Calculated properties

## HfO₂(1̄11) (monoclinic, hydroxylated, terminal OH 2.3/nm², bridging OH 2.3/nm²), band of the C-C stretch of CH3 bonded to C (mixed with the C-C stretch of CH2 bonded to C and Si; one mode per cell) at the reacting site after the step O-H* + Si(nPr)Cl3 → O-Si(nPr)Cl2* + HCl, 1.3 nm² cell
PBEsol results
remark: the product may have lower forms
mean length of the stretching bonds: 1.523 Å